Simulation summary

DFT (r2SCAN) gives In₄S₂TeSe₃ in P1, triclinic a mean distance from Se to its 3 nearest neighbours of 2.648 Å.